* a-GaZnO (Ga:Zn = 2:1), Zn atom (bonded to 4 O; 3.93 Å from the defect) at interstitial H (charge +1; as a hydroxyl; nearest metals Ga at 2.3 Å, Zn at 2.6 Å, Zn at 2.6 Å, Ga at 3.0 Å and Zn at 3.3 Å): LAK on r2SCAN geometries (remark: such values missed their lab check; a learned potential made the glass) C_Q (e²qQ/h) of ⁶⁷Zn 24.7 MHz
* amorphous In-Ga-Zn oxide (In:Ga:Zn = 1:1:2), Zn atom (bonded to 4 O at 1.94 to 1.98 Å), defect-free, quenched sample 7: r2SCAN with semicore states (remark: such values missed their lab check; a learned potential made the glass) C_Q (e²qQ/h) of ⁶⁷Zn 6.7 MHz
* a-GaZnO (Ga:Zn = 1:2), Zn atom (bonded to 4 O at 1.88 to 2.14 Å), defect-free, melt-quenched sample 6: LAK on r2SCAN geometries (remark: such values missed their lab check; a learned potential made the glass) C_Q (e²qQ/h) of ⁶⁷Zn 27.2 MHz
* amorphous In-Zn oxide (In:Zn = 1:1), Zn atom (bonded to 4 O; 3.23 Å from the defect) at an O vacancy with one H 2.2 Å away (charge -1; as H on metal; the missing O was bonded to 2 In and 1 Zn; the metals nearest to the vacant site are In at 1.6 Å, In at 1.8 Å, Zn at 2.3 Å, In at 3.2 Å and In at 3.3 Å): HSE06 on r2SCAN geometries (remark: such values missed their lab check; a learned potential made the glass; the structure isn't a minimum in HSE06; it may ionize in a larger cell; metals trap two of the electrons, and in HSE06 such forms are almost never as stable as charge +1) C_Q (e²qQ/h) of ⁶⁷Zn 29.7 MHz
* a-InGaZnO (In:Ga:Zn = 1:3:6), Zn atom (bonded to 4 O; to 5 O without the defect; 3.22 Å from the defect) at interstitial H (charge -1; as a hydroxyl; nearest metals Zn at 2.6 Å, Zn at 2.6 Å, Zn at 2.6 Å, Ga at 2.7 Å and Zn at 2.7 Å): LAK on r2SCAN geometries (remark: such values missed their lab check; a learned potential made the glass; metals trap two of the electrons, and in HSE06 such forms are almost never as stable as charge +1; includes a lasting rearrangement of the glass) C_Q (e²qQ/h) of ⁶⁷Zn 22.3 MHz
* a-InGaZnO (In:Ga:Zn = 2:1:3), Zn atom (bonded to 4 O at 1.96 to 2.07 Å), defect-free, melt-quenched sample 3: LAK on r2SCAN geometries (remark: such values missed their lab check; a learned potential made the glass) C_Q (e²qQ/h) of ⁶⁷Zn 19.0 MHz
* a-InZnO (In:Zn = 1:5), Zn atom (bonded to 4 O at 1.94 to 2.05 Å), defect-free, melt-quenched sample 4: r2SCAN with semicore states (remark: such values missed their lab check; a learned potential made the glass) C_Q (e²qQ/h) of ⁶⁷Zn 15.7 MHz
* a-InZnO (In:Zn = 1:2), Zn atom (bonded to 4 O; to 5 O without the defect; 2.81 Å from the defect) at interstitial H (charge -1; as H on metal; nearest metals Zn at 1.8 Å, In at 1.9 Å, In at 2.3 Å, Zn at 2.8 Å and Zn at 3.2 Å): LAK on r2SCAN geometries (remark: such values missed their lab check; a learned potential made the glass; usually not the lowest form at this charge; includes a lasting rearrangement of the glass) C_Q (e²qQ/h) of ⁶⁷Zn -19.0 MHz
* low-density amorphous InGaZnO4 (5.53 g/cm³), Zn atom (bonded to 4 O; 3.98 Å from the defect) at an O vacancy with one H 4.3 Å away (charge +1; as H on metal; the missing O was bonded to 3 Ga and 1 Zn; the metals nearest to the vacant site are Ga at 2.1 Å, Zn at 2.2 Å, Ga at 2.4 Å, Ga at 2.5 Å and Ga at 3.1 Å): LAK on r2SCAN geometries (remark: such values missed their lab check; a learned potential made the glass; the structure isn't a minimum in HSE06) C_Q (e²qQ/h) of ⁶⁷Zn -27.2 MHz
* a-InZnO (In:Zn = 2:1), Zn atom (bonded to 4 O; 3.68 Å from the defect) at interstitial H (charge -1; as H on metal; nearest metals In at 1.8 Å, In at 1.9 Å, In at 3.0 Å, In at 3.4 Å and Zn at 3.7 Å): LAK on r2SCAN geometries (remark: such values missed their lab check; a learned potential made the glass; usually not the lowest form at this charge; includes a lasting rearrangement of the glass) C_Q (e²qQ/h) of ⁶⁷Zn 32.8 MHz
* a-InZnO (In:Zn = 1:3), Zn atom (bonded to 4 O at 1.96 to 2.03 Å), defect-free, melt-quenched sample 7: r2SCAN with semicore states (remark: such values missed their lab check; a learned potential made the glass) C_Q (e²qQ/h) of ⁶⁷Zn -17.9 MHz
* a-GaZnO (Ga:Zn = 1:1), Zn atom (bonded to 5 O; to 4 O without the defect; 3.60 Å from the defect) at interstitial H (charge -1; as H on metal; nearest metals Ga at 1.6 Å, Zn at 1.7 Å, Zn at 2.7 Å, Ga at 2.7 Å and Ga at 3.2 Å): LAK on r2SCAN geometries (remark: such values missed their lab check; a learned potential made the glass; usually not the lowest form at this charge; includes a lasting rearrangement of the glass) C_Q (e²qQ/h) of ⁶⁷Zn 17.0 MHz
* a-GaZnO (Ga:Zn = 1:5), Zn atom (bonded to 4 O; 3.20 Å from the defect) at an O vacancy with one H 2.6 Å away (charge -1; as H on metal; the missing O was bonded to 1 Ga and 2 Zn; the metals nearest to the vacant site are Zn at 1.4 Å, Zn at 1.5 Å, Zn at 1.8 Å, Ga at 2.5 Å and Zn at 2.9 Å): LAK on r2SCAN geometries (remark: such values missed their lab check; a learned potential made the glass; it may ionize in a larger cell; metals trap two of the electrons, and in HSE06 such forms are almost never as stable as charge +1) C_Q (e²qQ/h) of ⁶⁷Zn 9.9 MHz
* a-InGaZnO (In:Ga:Zn = 5:1:3), Zn atom (bonded to 5 O; 3.49 Å from the defect) at an O vacancy (charge 0; the missing O was bonded to 2 In and 2 Zn; nearest metals Zn at 1.5 Å, In at 1.9 Å, In at 2.0 Å, Zn at 2.9 Å and Zn at 3.5 Å): LAK on r2SCAN geometries (remark: such values missed their lab check; a learned potential made the glass; the structure isn't a minimum in HSE06) C_Q (e²qQ/h) of ⁶⁷Zn 18.9 MHz
* a-InGaZnO (In:Ga:Zn = 2:1:2), Zn atom (bonded to 4 O; 2.36 Å from the defect) at interstitial H (charge -1; as a hydroxyl; nearest metals Ga at 2.3 Å, Zn at 2.4 Å, In at 2.9 Å, Zn at 3.1 Å and In at 3.3 Å): HSE06 on r2SCAN geometries (remark: such values missed their lab check; a learned potential made the glass; the structure isn't a minimum in HSE06; metals trap two of the electrons, and in HSE06 such forms are almost never as stable as charge +1; includes a lasting rearrangement of the glass; the sign means little, as η is near 1) C_Q (e²qQ/h) of ⁶⁷Zn -10.4 MHz
* a-InGaZnO (In:Ga:Zn = 5:1:6), Zn atom (bonded to 3 O; to 4 O without the defect; 1.68 Å from the defect) at an O vacancy (charge 0; the missing O was bonded to 2 In and 2 Zn; nearest metals In at 1.7 Å, Zn at 1.7 Å, In at 2.4 Å, Zn at 2.7 Å and Zn at 3.1 Å): HSE06 on r2SCAN geometries (remark: such values missed their lab check; a learned potential made the glass) C_Q (e²qQ/h) of ⁶⁷Zn 29.5 MHz